Crystal & Case & Method & Remark & Transition-state energy relative to the adsorbed state [eV] & Transition-state energy relative to the separated reactants [eV] \\
\hline
H-terminated Si(100)-(2×1), one H per surface dimer atom & reaction SnCl4 → SnCl3* + Cl* (opening one of the surface's Si-Si bonds), 1.18 nm² surface unit cell & r2SCAN+rVV10 & this method missed its lab check on barriers; other bonds change too & 1.36 & 0.98 \\